DFT results

PET-OMat-S (machine-learned potential) run on indium gold antimonide (InAuSb2) in P3m1, constrained to the InGaSb2 lattice finished: bulk modulus = 42 GPa
MACE-MPA-0 (machine-learned potential) run on copper indium chromium sulfide (CuInCr4S8) in F-43m finished: bulk modulus = 82 GPa
PET-OMat-S (machine-learned potential) run on NbOTe in Cmmm finished: bulk modulus = 117 GPa
SevenNet-l3i5 (machine-learned potential) run on AlBAs2 in R3m finished: bulk modulus = 73 GPa
PBE run on stannic oxide in P3_221 finished: bulk modulus = 17 GPa; vs measured: SnO2 (rutile, P42/mnm): bulk modulus = 212.3 GPa
GFN1-xTB (tight binding) run on ordered AlP0.375As0.625 in R3m finished: bulk modulus = 68 GPa
PBE run on CSi3 in P3m1 finished: bulk modulus = 108 GPa
MACE-MPA-0 (machine-learned potential) run on LiMg2Zn in Fm-3m finished: bulk modulus = 34 GPa
MACE-MPA-0 (machine-learned potential) run on Cr2Mo2CN3 in P-3m1 finished: bulk modulus = 388 GPa
PBE run on platinum finished: bulk modulus = 250 GPa; vs measured: bulk modulus = 278.3 GPa (300 K)
PBEsol run on ordered AlAs0.5Sb0.5 in Pmn2_1 finished: bulk modulus = 62 GPa
PET-OMAD-S (machine-learned potential) run on scandium yttrium nitride (Sc5Y2N7) in C2/m finished: bulk modulus = 188 GPa
PET-MAD-S 1.6 (machine-learned potential) run on titanium niobium nitride (Ti4NbN5) in R-3m finished: bulk modulus = 257 GPa
vdW-DF-C09 run on Zn2AsI in R3m finished: bulk modulus = 42 GPa
PBE run on Zr3Sc intermetallic in Pm-3m, constrained to the CeZr3 lattice finished: bulk modulus = 69 GPa
PET-OMat-S (machine-learned potential) run on calcium chromium nickel oxide (Ca2CrNiO6) in P4/mmm finished: bulk modulus = 128 GPa